DFT results

Formula & Symmetry & System & Method & Remark & Result \\
\hline
Cu2CrScO4 & P2/m & on the lattice of Cu2CrGaO4 & HSE06 hybrid DFT & - & largest spin moment on one atom 2.852 μB \\
Fr2MoOI5 & I4mm & -3% uniaxial strain along [110] & r²SCANh & not the ground state & largest spin moment on one atom 0.473 μB; energy relative to the unstrained cell 1.152 meV/atom; uniaxial stress, positive in tension -0.273 GPa \\
La6IrO12 & R-3 & +0.8% uniaxial strain along [0001] & r2SCAN meta-GGA & - & largest spin moment on one atom 1.400 μB; energy relative to the unstrained cell 0.497 meV/atom; uniaxial stress, positive in tension 1.216 GPa \\
CaFeS$_2$O$_8$ & C2/m & - & AM05 & - & largest spin moment on one atom 3.339 μB \\
Ba$_2$OsBiO$_6$ & R$\bar{3}$ & at 1.5 GPa & AM05 & not the ground state & largest spin moment on one atom 1.969 μB \\
Fr2RhF5 & P4/mmm & -3% biaxial strain in the (001) plane & r²SCAN-L & - & largest spin moment on one atom 0.000 μB \\
NaRuF6 & R-3 & - & DFT-LDA & - & largest spin moment on one atom 2.030 μB \\
LiMnSb & P4/nmm & - & HSE06 hybrid DFT & not the ground state & largest spin moment on one atom 4.687 μB; density of states within about 0.2 eV of the Fermi level 0.123 states/eV per atom; spin polarisation near the Fermi level -15.65 % \\
TiMn$_2$O$_6$ & P$\bar{3}$1m & - & DD-RSH-CAM & not the ground state & largest spin moment on one atom 2.911 μB \\
FeHfF6 & R-3m & - & r²SCAN+rVV10 & - & largest spin moment on one atom 3.618 μB \\
NiRe2O8 & P-3m1 & +3% biaxial strain in the (0001) plane & mBJ & - & largest spin moment on one atom 1.830 μB \\
gadolinium tantalate & P2/c & +2% biaxial strain in the (001) plane, other dimensions held & r2SCAN meta-GGA & - & largest spin moment on one atom 6.933 μB; energy relative to the unstrained cell 10.33 meV/atom; mean in-plane stress, positive in tension 6.179 GPa \\
HfCrSi2C4 & P3m1 & - & rMS-RPBEl & - & largest spin moment on one atom 2.122 μB \\
manganese selenide & R$\bar{3}$m & - & GGA-PBEsol & - & largest spin moment on one atom 4.156 μB \\
MnFeF6 & R-3 & - & HSE06 hybrid DFT & not the ground state & largest spin moment on one atom 4.379 μB \\
InMnGaF6 & P312 & +3% biaxial strain in the (0001) plane, other dimensions held & r2SCAN meta-GGA & - & largest spin moment on one atom 4.472 μB; energy relative to the unstrained cell 11.23 meV/atom; mean in-plane stress, positive in tension 3.457 GPa \\
gadolinium oxyfluoride & R$\bar{3}$m & - & r2SCAN meta-GGA & - & largest spin moment on one atom 6.925 μB \\
AgMn$_2$GaTe$_4$ & I$\bar{4}$2m & - & r2SCAN meta-GGA & not the ground state & largest spin moment on one atom 4.551 μB \\
uranium nitride bromide & P4/nmm & - & MGGAC & - & largest spin moment on one atom 1.949 μB \\
Cu$_2$SiO$_4$ & I$\bar{4}$2d & +1.6% biaxial strain in the (001) plane, other dimensions held & HSE03 & - & largest spin moment on one atom 0.805 μB; energy relative to the unstrained cell 6.311 meV/atom; mean in-plane stress, positive in tension 5.373 GPa \\
CaMnBrCl$_5$ & P1 & - & HSE06 hybrid DFT & - & largest spin moment on one atom 3.360 μB \\
MnIn$_2$S$_2$Se$_2$ & P1 & on the lattice of MnGa2S2Se2 & TASK & - & largest spin moment on one atom 4.395 μB \\
Mg2V3O8 & P63mc & - & GGA-PBEsol & - & largest spin moment on one atom 0.765 μB \\
CoPtF$_6$ & R$\bar{3}$ & +0.8% biaxial strain in the (10-10) plane & r²SCAN+rVV10 & - & largest spin moment on one atom 2.701 μB \\